Calculated properties

Task: estimate the PBEsol result for BaCaHf2O6 (Pm) (+1.5% uniaxial strain along [010]).
Answer: largest Ba–ligand distance in the first coordination shell 3.071 Å and average strain perpendicular to the loading direction -0.419 %

Task: estimate the PBE result for orthorhombic BaSrZr2O6 (Imm2, No. 44) (-1.2% uniaxial strain along [001]).
Answer: largest Ba–ligand distance in the first coordination shell 3.193 Å and average strain perpendicular to the loading direction 0.343 %

Q: What does PBE give for Ba3ZrTi2O9 (Amm2)?
A: The largest Ba–ligand distance in the first coordination shell is 3.174 Å.

Q: What does PBE give for orthorhombic Ba3SrBi2 (Immm, No. 71) (+1.5% biaxial strain in the (010) plane)?
A: The largest Ba–ligand distance in the first coordination shell is 4.697 Å and the out-of-plane strain normal to (010) is -0.936 %.

Task: estimate the LDA result for orthorhombic Ba2InSbSe5 (Cmc2_1, No. 36) (-1.5% biaxial strain in the (001) plane).
Answer: largest Ba–ligand distance in the first coordination shell 3.679 Å and out-of-plane strain normal to (001) 1.751 %

Task: estimate the PBEsol result for orthorhombic BaSrPdO3 (Imm2, No. 44) (at 6 GPa).
Answer: largest Ba–ligand distance in the first coordination shell 2.744 Å and volume change -5.154 %

Task: estimate the PBE result for monoclinic BaNi2As2 (C2/m, No. 12) (+2% biaxial strain in the (001) plane).
Answer: largest Ba–ligand distance in the first coordination shell 4.253 Å and out-of-plane strain normal to (001) -1.404 %

Q: What does PBEsol give for orthorhombic barium dichloride (BaCl2) (Pnma, No. 62) (-1.2% biaxial strain in the (001) plane)?
A: The largest Ba–ligand distance in the first coordination shell is 3.481 Å and the out-of-plane strain normal to (001) is 1.013 %.